Simulation summary

diffusion of the pair of substitutional W and a vacancy on Si sites in bulk MnP-type NiSi | r2SCAN meta-GGA (remark: not checked against measurements) | E_mig 1.25 eV
diffusion of the pair of substitutional Zr and a vacancy on Al sites along the Σ5 (310)[001] symmetric tilt grain boundary in CsCl-type IrAl | r2SCAN meta-GGA (remark: not checked against measurements; a path might leave an antisite behind) | migration barrier along [1-30] 5.90 eV | lowest activation energy for migration along the boundary minus that in the bulk 0.10 eV | migration barrier in the easiest direction minus the bulk's, plus the segregation energy -2.11 eV
quartz-type germanium(IV) oxide, diffusion of interstitial lanthanum, path: the lowest for long-range travel along one line, charge +3 | HSE06 hybrid DFT (remark: not checked against measurements) | E_mig 0.41 eV
vanadium(III) nitride (P-6m2), vacancy-mediated migration of rhenium, on V's site, paired with a vacancy of V | RPBE on r²SCAN geometries (remark: not checked against measurements; activation energies built on it missed their lab check) | migration energy along [001] 2.80 eV | upper bound on the 3D migration barrier 4.18 eV | maximum saddle-point energy of the dopant-moving jumps, with the lowest dopant–vacancy pair as zero 2.80 eV
ruthenium monoaluminide (Pm-3m), vacancy-mediated migration of osmium, on Ru's site, paired with a vacancy of Ru | r2SCAN meta-GGA (remark: not checked against measurements; activation energies built on it missed their lab check) | barrier to long-range 3D migration 2.48 eV | maximum saddle-point energy of the dopant-moving jumps, with the lowest dopant–vacancy pair as zero 2.48 eV
gold dialuminide (Fm-3m), vacancy-mediated migration of sodium, on Al's site, paired with a vacancy of Al | r2SCAN meta-GGA (remark: not checked against measurements; activation energies built on it missed their lab check) | barrier to long-range 3D migration 1.12 eV | maximum saddle-point energy of the dopant-moving jumps, with the lowest dopant–vacancy pair as zero 0.11 eV
niobium(III) nitride (P-6m2), vacancy-mediated migration of silver, on N's site, paired with a vacancy of N | r2SCAN meta-GGA (remark: not checked against measurements; an upper bound; activation energies built on it missed their lab check) | in-plane migration barrier, (001) plane 3.14 eV | upper bound on the 3D migration barrier 4.39 eV | maximum saddle-point energy of the dopant-moving jumps, with the lowest dopant–vacancy pair as zero 1.06 eV
iridium monosilicide (Pnma), diffusion of interstitial germanium, axes b < a < c | optB86b-vdW on r²SCAN geometries (remark: not checked against measurements; a lower, disordered structure isn't counted) | migration energy along [010] 0.96 eV | in-plane migration barrier, (100) plane 1.46 eV | barrier to long-range 3D migration 1.61 eV | solution energy at the highest saddle point, relative to bulk Ge 3.29 eV | energy of the true interstitial relative to the lowest-energy configuration, in which it occupies a host site 0.62 eV | activation energy for migration as a true interstitial, with no stop on a host atom's site 1.05 eV
hafnium(IV) carbide (Fm-3m), vacancy-mediated migration of cobalt, on C's site, paired with a vacancy of C | optB86b-vdW on r²SCAN geometries (remark: not checked against measurements; a lower path may be missing; activation energies built on it missed their lab check) | barrier to long-range 3D migration 2.27 eV | maximum saddle-point energy of the dopant-moving jumps, with the lowest dopant–vacancy pair as zero 0.49 eV
zirconium boride (P6/mmm), vacancy-mediated migration of zinc, on Zr's site, paired with a vacancy of Zr | RPBE on r²SCAN geometries (remark: not checked against measurements; activation energies built on it missed their lab check) | in-plane migration barrier, (001) plane 4.34 eV | upper bound on the 3D migration barrier 7.86 eV | maximum saddle-point energy of the dopant-moving jumps, with the lowest dopant–vacancy pair as zero 0.09 eV
molybdenum hemicarbide (Pbcn), vacancy-mediated migration of gallium, on Mo's site, paired with a vacancy of Mo, axes a < c < b | r2SCAN meta-GGA (remark: not checked against measurements; activation energies built on it missed their lab check) | in-plane migration barrier, (010) plane 2.99 eV | upper bound on the 3D migration barrier 3.10 eV | maximum saddle-point energy of the dopant-moving jumps, with the lowest dopant–vacancy pair as zero 0.78 eV
titanium diboride (P6/mmm), vacancy-mediated migration of yttrium, on Ti's site, paired with a vacancy of Ti | RPBE on r²SCAN geometries (remark: not checked against measurements; activation energies built on it missed their lab check) | in-plane migration barrier, (001) plane 5.57 eV | upper bound on the 3D migration barrier 10.34 eV | maximum saddle-point energy of the dopant-moving jumps, with the lowest dopant–vacancy pair as zero 4.44 eV